{"formula": "IrCuZn6", "sg": "Pmm2", "xc": "DFT-r2SCAN", "total DOS at the Fermi energy calculated with SOC [per eV per atom]": 0.28, "spin-orbit-corrected cohesive energy E_coh [eV atom⁻¹]": 2.55}
{"formula": "Rb2Ga2O(BO3)2", "sg": "P21/c", "xc": "DFT-r2SCAN", "conduction-band effective mass at 13° from [10−1] [m₀]": 0.47, "electron effective mass along b [m₀]": 0.50, "conduction-band effective mass at 6° from [101] [m₀]": 0.51}
{"formula": "Zr6NiBi2", "sg": "P-62m", "xc": "DFT-r2SCAN", "color coordinate L*": 76, "CIELAB a*": 1, "b* value": 4, "C*ab": 5}
{"formula": "SrCa2Ag2Ge2", "sg": "R-3m", "xc": "DFT-r2SCAN", "(ρλ)_max (worst transport axis) [×10⁻¹⁶ Ω m²]": 152}
{"formula": "Sc4NiGe8", "sg": "Pmm2", "xc": "DFT-r2SCAN", "dNN(Ni–Ge) [Å]": 2.25, "shortest Ge–Ge distance [Å]": 2.50, "dNN(Sc–Ge) [Å]": 2.81}
{"formula": "Ba2AlH7", "sg": "C2/c", "xc": "DFT-r2SCAN", "incompressibility [GPa]": 34}
{"formula": "Rb3U2ZrSe6", "sg": "C2/m", "xc": "DFT-HSE06", "theoretical electronic band gap [eV]": 0.0}
{"formula": "LaIBr2", "sg": "Cmcm", "xc": "DFT-HSE06", "theoretical electronic band gap [eV]": 3.1}
{"formula": "MnScInSe3", "sg": "P21/m", "xc": "DFT-HSE06", "theoretical electronic band gap [eV]": 1.3}
{"formula": "La3Au2Zn9", "sg": "Immm", "xc": "DFT-r2SCAN", "N(EF) [per eV per atom]": 0.56}
{"formula": "CaY2Zr3N6", "sg": "C2/m", "xc": "DFT-r2SCAN", "average QTAIM charge of Ca [e]": 1.38, "average QTAIM charge of Y [e]": 1.85, "average QTAIM charge of Zr [e]": 2.18, "average QTAIM charge of N [e]": -1.93}
{"formula": "SrCuZn(PO4)2", "sg": "P-1", "xc": "r²SCAN+U", "energy above the convex hull [meV/atom]": 9, "ρ_calc [g/cc]": 4.45}
{"formula": "CuZnAl", "sg": "Imm2", "xc": "DFT-r2SCAN", "Zn NQCC (absolute value) [MHz]": 8.83, "max. NQR freq. (Zn) [MHz]": 2.47, "EFG Vzz (Al) [×10²¹ V/m²]": -1.29, "ηQ(Al)": 0.39, "Al NQCC (absolute value) [MHz]": 4.56, "max. NQR freq. (Al) [MHz]": 1.33}
{"formula": "Ag2ZrS3", "sg": "C2/m", "xc": "DFT-HSE06", "theoretical electronic band gap [eV]": 1.7}
{"formula": "La2YAg3", "sg": "P4/mmm", "xc": "DFT-r2SCAN", "color coordinate L*": 73, "CIELAB a*": 4, "b* value": -1, "C*ab": 4}
{"formula": "La6Bi2Sb3Te", "sg": "C2/m", "xc": "r²SCAN+rVV10", "(ρλ)_max (worst transport axis) [×10⁻¹⁶ Ω m²]": 60.3}